DFT results

1. YCoC (P4/mmm): r²SCAN net moment 0.00 μB/atom
2. Ni2Pd3 (P-3m1): r²SCAN+Gutzwiller mass enhancement by the Gutzwiller approximation 1.38, electronic heat capacity coefficient γ by the Gutzwiller approximation, per formula unit 36.6 mJ/(mol K²), root-mean-square local moment along one axis by the Gutzwiller approximation, on the most magnetic site 1.24 μB